Formula & Symmetry & System & Functional & Remark & Calculated E_gap [eV] & observed \\
\hline
Ga23Si2As12P11 & No. 8 & - & HSE06 & - & 1.47 & - \\
Mg4RuO5 & C2/m & - & HSE06 & - & 2.71 & - \\
potassium indium phosphide (KInP2) & No. 19 & - & HSE06 & - & 1.76 & - \\
scandium gallium oxide (ScGaO3) & No. 161 & - & r²SCAN & - & 4.67 & - \\
chrysoberyl (BeAl2O4) & - & - & HSE06 & - & 8.34 & band gap 9.0 eV (approximate value) \\
magnesium nickel oxide (MgNi2O3) & No. 123 & - & HSE06 & - & 4.66 & - \\
tungsten beryllium silicide (W2Be3Si) & No. 194 & - & SCAN & - & 0.00 & - \\
intermetallic Pt4Sn & No. 87 & - & r²SCAN & - & 0.00 & - \\
BaLa2Co2ThO8 & No. 123 & - & HSE06 & - & 2.48 & - \\
tetragonal chalcocite (Cu2S) & - & - & HSE06 & - & 1.75 & Cu2S (chalcocite, P21/c): band gap 1.2 eV (direct) \\
Zn2Be8PoTe9 & No. 1 & - & HSE06 with spin-orbit coupling & - & 2.20 & - \\
Sr17In2Sn17O36 & Pm & - & HSE06+D3 & - & 0.56 & - \\
PbGeO4 & No. 60 & - & HSE06 & - & 1.25 & - \\
Ca3NF3 & Pm-3m & - & DD-r2SCANH & - & 4.76 & - \\
lanthanum zirconium nitride (LaZr3N5) & No. 12 & - & HSE06 & - & 0.51 & - \\
Sn5Sb2Te8 & No. 139 & - & r²SCAN & - & 0.00 & - \\
2H-TaS2 & - & no spin & r2SCAN+rVV10 & - & 0.00 & - \\
titanium nitride (Ti4N3) & No. 214 & - & r²SCAN & - & 0.00 & - \\
magnesium tin fluoride (MgSnF6) & No. 163 & - & HSE06 & - & 7.71 & - \\
barium rhodium antimonide (BaRh2Sb2) & No. 139 & - & r2SCAN+rVV10 & - & 0.00 & - \\
SrMn3InAl7Te16 & No. 1 & - & HSE06 & - & 1.86 & - \\
Ba5Ti3O10(O2) & No. 129 & - & r2SCAN+rVV10 & - & 2.20 & - \\
Li2Al2GeTe6 & No. 5 & - & DD-RSH-CAM with spin-orbit coupling & - & 1.67 & - \\
Tl4V2O7 & P-3m1 & - & HSE06 & - & 3.26 & - \\
Ti7Sn16TeO48 & No. 69 & - & HSE06 & - & 1.86 & - \\
Pt10As3Te17 & No. 8 & - & r²SCAN & - & 0.00 & - \\
Be3SiPS2Cl3 & No. 21 & - & HSE06 & - & 3.97 & - \\
DyO(NO3) & No. 39 & - & HSE06 & 4f levels left out & 4.50 & - \\
Ba8Ti4O15(O2) & No. 1 & - & HSE06 & - & 5.77 & - \\
tantalum boride (TaB) & No. 141 & - & r²SCAN & - & 0.00 & TaB (Cmcm): band gap 0 eV (a metal, no gap) \\
GeSbSe & No. 12 & - & HSE06 & - & 0.53 & - \\
ThZnAsN & No. 166 & - & HSE06 & - & 0.88 & - \\